RPBE//rev-vdW-DF2 run on the reaction WF6* + Zn* → WF5* + ZnF* on W(110) (remark: an adsorbed state has a lower form, perhaps behind a barrier; only an estimate, as no saddle converged; further bonds break past the saddle) finished: Ea relative to separately adsorbed reactants = 0.23 eV
r2SCAN with HSE06 band edges run on cubic lanthanum(III) oxide (Ia-3, no. 206), platinum at an interstitial site, using elemental reference phases for the atomic chemical potentials (remark: a lower state may be missing; not checked against measurements) finished: formation energy ΔEf with the Fermi level at the center of the bandgap = 2.46 eV, thermodynamically stable charge state at EF = E_VBM + Eg/2 = 0.00 e